scalar-relativistic ωB97M-V predicts that an isolated neutral Ru–Cd atom pair (lowest electronic state found, classical scattering by the repulsive part of the potential, by centre-of-mass energy) (remark: not checked against measurements) has a σ<sub>m</sub> at 100 eV of 5.11 Å², a σ<sub>m</sub> at 300 eV of 3.24 Å², a σ<sub>m</sub> at 1000 eV of 1.84 Å² and a σ<sub>m</sub> at 3000 eV of 1.02 Å².
detailed balance with unit sticking on RPBE//rev-vdW-DF2 gives Cu(P(CH3)3)(acac) adsorbed on Al-terminated θ-CuAl2(001) (acac: acetylacetonate) (remark: the same calculation in rev-vdW-DF2 missed its lab check on binding energies; a bond is so stretched that an adsorbate may be little more than its pieces) a log10 of the rate constant for desorption in s⁻¹ at 200 °C of 2.0, a log10 of the rate constant for desorption in s⁻¹ at 300 °C of 5.2 and a log10 of the rate constant for desorption in s⁻¹ at 400 °C of 7.4.
rev-vdW-DF2 predicts that the WS<sub>2</sub>(1L)/Ga<sub>2</sub>S<sub>3</sub>(1L) stack (polar Ga<sub>2</sub>S<sub>3</sub>, α-In<sub>2</sub>Se<sub>3</sub> prototype) (2×2 on √3×√3 cells, rotated by 30°, the polar layer strained to fit, the polar layer's dipole towards WS2, which lies on its fourfold side) (remark: not checked against measurements) has a valence-band offset ΔE<sub>v</sub> (WS<sub>2</sub> minus polar layer) of -0.216 eV, a valence band maximum of WS<sub>2</sub> relative to the vacuum level below the polar layer of -7.245 eV, a CB offset of WS<sub>2</sub> measured from the polar layer's CB edge of 0.054 eV and a WS<sub>2</sub> CB edge vs. vacuum below the polar layer of -5.358 eV.
rev-vdW-DF2 predicts that an ordered monolayer of the sulfonic acid C8H18O3S (R-SO3H → RSO3* + ½ H2, R = octyl) on bare Ru(0001) (3.17 molecules per nm², 1 per cell) has a number of gauche defects in the tails of 0 per cell, an average number of bonds between adsorbate and surface, N<sub>b</sub> of 3 per molecule and a mean bond length between adsorbate O and surface Ru of 2.23 Å.
r2SCAN+rVV10 gives a polar o-phase (Pca21) HfO<sub>2</sub> (110) film with 8 layers of metal ions and vacuum on both sides (polar axis c, 2×1 cell, bare) (remark: this method missed its lab check) a relative change in interlayer spacing from the bulk value for cation layers 1 and 2 (layer 1 at the surface, mean of the two faces) of -17.4 %, a relative change in interlayer spacing from the bulk value for cation layers 2 and 3 (layer 1 at the surface, mean of the two faces) of 7.9 %, a relative change in interlayer spacing from the bulk value for cation layers 3 and 4 (layer 1 at the surface, mean of the two faces) of -5.6 % and a relative change in interlayer spacing from the bulk value for cation layers 4 and 5 (layer 1 at the surface, mean of the two faces) of 3.3 %.
r2SCAN + transition-state theory with r2SCAN vibrations gives Ru_Al-V_Al pair in tetragonal Ru<sub>2</sub>Al<sub>3</sub> (space group I4/mmm) (remark: this method missed its lab check on diffusion in compounds; its lowest form is Ru vacancy plus 2 × Ru on Al's site; a lower path may exist; uses lower magnetic states in which it wasn't relaxed) a log10 of the defect diffusion coefficient along the c axis in cm²/s at 300 °C of -22.8.
ωB97M-V/SMD//B3LYP-D4 gives the aqueous cleavage of the Si-O bond of Si(OH)3-OTi(OH)3 (a cluster model of a silicate of Ti) by acid hydrolysis with H3O⁺ (3 further explicit waters, etchant at 1 mol/L, associative path) (remark: this method missed its lab check; includes the metal's uptake of water; the metal may hold too few waters; forms with a further bridge, which can be much lower, were left out) an electronic energy ΔE of the product complex referenced to the free reactants of -60.2 kJ mol⁻¹.
transition-state theory on optB88-vdW//r2SCAN+rVV10 (no better than guessing on published processes) predicts that the initial uptake of bis(ethylcyclopentadienyl)ruthenium after the inhibitor (dimethylamino)trimethylsilane (100 Pa; a layer with a one-molecule gap in each cell wherever it stays, which leaves SiOCH with none) on amorphous WO3 with 4.1 OH per nm² (a model of tungsten's native oxide) versus methylated amorphous SiO2 (a model of SiOCH), with 2.8 Si-CH3 and 1.4 OH per nm² (precursor at 10 Pa) (remark: r2SCAN+rVV10 missed its lab check on sticking probabilities; first steps on ideal surfaces, not a film's selectivity; one patch of a glass that a learned potential made; the limits are for a further step that takes 1 s or no time; the slab may have a lower form; this approach missed its lab check on selectivity; uptake on SiOCH may be too high; uptake on oxidised W may be too low) has a lower-bound estimate of the decadic logarithm of the uptake-rate ratio of oxidised W to SiOCH at 150 °C of -10.7 and an upper limit of lg(R_W,ox/R_SiOCH) at T = 150 °C of -7.0.